Computed values

- KSnPS4 (space group P21/c): DFT-r2SCAN electron band mass 0.90 m_e